Computed values

Within r2SCAN+rVV10, ordered K<sub>0.125</sub>Na<sub>0.875</sub>CO<sub>2</sub> in P1, No. 1 is found to have a shear modulus of 17 GPa and a tensile modulus of 44 GPa. LaPaO<sub>4</sub> in I4<sub>1</sub>/amd, No. 141 was studied in DFT (PBEsol), where its shear modulus equals 71 GPa and its tensile modulus equals 190 GPa. AlGeO2(AsO4) in P1 was studied in r2SCAN+rVV10, where its shear modulus equals 28 GPa and its tensile modulus equals 67 GPa. Within DFT (r2SCAN), Cu4Pd12S7 in I-43m is found to have a shear modulus of 33 GPa and a tensile modulus of 90 GPa. Within DFT (r2SCAN), La3Ge5 in R32 is found to have a shear modulus of 48 GPa and a tensile modulus of 117 GPa. Mg<sub>2</sub>ZnBeTe<sub>4</sub> in I-4, No. 82 was studied in DFT (r2SCAN), where its shear modulus equals 21 GPa and its tensile modulus equals 53 GPa. Within DFT (r2SCAN), TiCuSi in I4/mmm, No. 139 is found to have a shear modulus of 95 GPa and a tensile modulus of 238 GPa. Within DFT (r2SCAN), CaNi<sub>4</sub>Ga<sub>6</sub> in P-6m2, No. 187 is found to have a shear modulus of 50 GPa and a tensile modulus of 132 GPa. ZnAl<sub>2</sub>SeS<sub>3</sub> in Pnma, No. 62 was studied in r2SCAN+rVV10, where its shear modulus equals 24 GPa and its tensile modulus equals 62 GPa. NiAs-type MgSe in P6<sub>3</sub>/mmc, No. 194 was studied in r2SCAN+rVV10, where its shear modulus equals 39 GPa and its tensile modulus equals 98 GPa. Co<sub>2</sub>FeAl in P4/mmm, No. 123 was studied in DFT (r2SCAN), where its shear modulus equals 120 GPa and its tensile modulus equals 300 GPa. TaWBC in Cmcm was studied in DFT (PBEsol), where its shear modulus equals 224 GPa and its tensile modulus equals 553 GPa. Within r2SCAN+D4, CuAlO(OH)<sub>2</sub> in P2<sub>1</sub>, No. 4 is found to have a shear modulus of 56 GPa and a tensile modulus of 146 GPa. Within r2SCAN+rVV10, BaSe<sub>3</sub>S<sub>4</sub> in P3, No. 143 is found to have a shear modulus of 8 GPa and a tensile modulus of 20 GPa. ThPt<sub>2</sub>In in P6<sub>3</sub>/mmc, No. 194 was studied in DFT (r2SCAN), where its shear modulus equals 43 GPa and its tensile modulus equals 118 GPa. Within r2SCAN+rVV10, Cs<sub>2</sub>AgVTe<sub>4</sub> in Fddd, No. 70 is found to have a shear modulus of 4 GPa and a tensile modulus of 12 GPa.